Simulation summary

V₃WTe₇Se (R3m, rhombohedral) by r2SCAN+rVV10 -> average volume per atom 25.4 Å3/atom